DFT results

| Formula | Case | Functional | Remark | log10 of the backward rate constant in s⁻¹, including ZPE correction, at 125 °C | log10 of the backward rate constant in s⁻¹, including ZPE correction, at 400 °C |
|---|---|---|---|---|---|
| normal O site near the interface of an amorphous HfO<sub>2</sub> film on amorphous InGaZnO<sub>4</sub> | 4.0 Å into the amorphous InGaZnO4 from interface 1, total charge +1, reaction: O-H → H on another O, sought towards the channel's middle | HSE06 + transition-state theory with a kT/h prefactor | one path at one site in one model; an end point may not be fully relaxed; may include a change elsewhere in the stack; not checked against measurements | 8.6 | 10.6 |
| an N dangling bond (backed by two Si) near the interface of Si3N4 on Si(001) | 3.3 Å into the amorphous Si3N4 from interface 1, total charge 0, reaction: N• + H2 → N-H + H | r2SCAN+rVV10 + transition-state theory with a kT/h prefactor | one path at one site in one model; an end point may not be fully relaxed; more than one step, with one saddle converged; not checked against measurements | 9.9 | 11.4 |
| N vacancy near the interface of Si<sub>3</sub>N<sub>4</sub> deposited on the polar faces of GaN | 6.0 Å into the GaN from interface 2, the N face, (000-1), of GaN against Si3N4, total charge +2, reaction: H in the N vacancy → the vacancy + H on a nearby anion | r2SCAN + transition-state theory with a kT/h prefactor | one path at one site in one model; the products have a lower arrangement; not checked against measurements | 4.8 | 8.4 |
| near-interfacial V_O in an amorphous Al<sub>2</sub>O<sub>3</sub>/InGa<sub>3</sub>Zn<sub>2</sub>O<sub>8</sub> bilayer, both layers amorphous | 0.8 Å into the amorphous InGa3Zn2O8 from interface 2, total charge 0, reaction: the O vacancy + H2 → 2 H on its cations | RPBE + transition-state theory with a kT/h prefactor | one path at one site in one model; not checked against measurements | -1.8 | 4.5 |
| Si dangling bond with two Si and one O back bonds near the Si(001)/Al<sub>2</sub>O<sub>3</sub> interface | 0.6 Å into the Si from interface 1, the upper (001) face of Si against Al2O3, total charge 0, reaction: Si• + H2O → Si-OH + H | r2SCAN+rVV10 + transition-state theory with a kT/h prefactor | one path at one site in one model; the released atom ends up bonded, not free; an end point may not be fully relaxed; more than one step, with one saddle converged; not checked against measurements | 4.5 | 8.2 |
| unsaturated Si bond on an Si atom bonded to one Ge, one O and one Si near the interface of HfO<sub>2</sub>/SiO<sub>2</sub> on Si<sub>0.75</sub>Ge<sub>0.25</sub>(001) with the in-plane lattice constant of Si | 0.6 Å into the Si0.75Ge0.25 from interface 1, the upper (001) face of Si0.75Ge0.25 against SiO2, total charge 0, reaction: Si• + NH3 → Si-NH2 + H | LC-ωPBE + transition-state theory with a kT/h prefactor | one path at one site in one model; the bonds that change differ from those named; the released atom ends up bonded, not free; the products have a lower arrangement; not checked against measurements | 8.6 | 10.6 |
| Si dangling bond with two Si and one O back bonds near the Si(001)/SiO<sub>2</sub> interface | 1.2 Å into the Si from interface 1, total charge 0, reaction: Si• + H2O → Si-OH + H | HSE06 + transition-state theory with a kT/h prefactor | one path at one site in one model; the released atom ends up bonded, not free; an end point may not be fully relaxed; more than one step, with one saddle converged; not checked against measurements | -1.5 | 4.6 |
| dangling-bond center As2O≡In• near the interface between HfO<sub>2</sub> and an In-terminated InAs(001) substrate | 0.3 Å into the InAs from interface 1, the upper cation-terminated (001) face of InAs against HfO2, total charge 0, reaction: In• + HF → In-F + H | LC-ωPBE + transition-state theory with a kT/h prefactor | one path at one site in one model; the released atom ends up bonded, not free; not checked against measurements | 1.5 | 6.4 |